{"compound": "(100) germanium with a 2×1 dimer reconstruction and every dimer atom singly H-terminated", "system": "etch step (*Ge)2(*GeH)Ge(OH) + H2O(g) → (*Ge)2Ge(OH)2 + *GeH2 (H2O breaking the Ge-Ge dimer bond), supercell cross-section 1.28 nm²", "method": "transition-state theory on HSE06-D3(BJ)//r²SCAN+rVV10", "remark": "r2SCAN+rVV10 missed its lab check on barriers", "log10 of the rate of passage through the TS in s⁻¹ per free site from the gas-phase reactant at 1 Torr and 25 °C": -12.8, "log10 of the rate of passage through the TS in s⁻¹ per free site from the gas-phase reactant at 1 Torr and 250 °C": -6.3, "log10 of the rate of passage through the TS in s⁻¹ per free site from the gas-phase reactant at 1 Torr and 600 °C": -2.8, "log10(k/s⁻¹) for barrier crossing from the adsorbed state at 25 °C": -9.9, "log10(k/s⁻¹) for barrier crossing from the adsorbed state at 250 °C": -0.6, "log10(k/s⁻¹) for barrier crossing from the adsorbed state at 600 °C": 4.3}
{"compound": "α-cristobalite SiO2(101) at a hydroxyl coverage of 4.9 nm⁻² (one OH per silanol Si)", "system": "reaction O-Si(SiCl3)Cl2* + glycol → O-Si(SiCl3)Cl(OCH2CH2OH)* + HCl (co-reactant's ligand exchange; following O-H* + Si2Cl6 → O-Si(SiCl3)Cl2* + HCl; the grafted Si is bonded to one O of the surface; SiCl3 = trichlorosilyl), slab area 1.63 nm² per cell", "method": "transition-state theory on HSE06-D3(BJ)//r²SCAN+rVV10 with a ωB97M-V cluster correction", "remark": "r2SCAN+rVV10 missed its lab check on barriers; a higher saddle may lie on the way", "lg(r/s⁻¹) per vacant site for reaction from the gas phase at 100 °C and 1 Torr": 3.7, "lg(r/s⁻¹) per vacant site for reaction from the gas phase at 200 °C and 1 Torr": 2.6, "lg(r/s⁻¹) per vacant site for reaction from the gas phase at 300 °C and 1 Torr": 1.9, "lg(r/s⁻¹) per vacant site for reaction from the gas phase at 400 °C and 1 Torr": 1.4, "log10(k/s⁻¹) from the adsorbed state at 100 °C": 5.5, "log10(k/s⁻¹) from the adsorbed state at 200 °C": 6.9}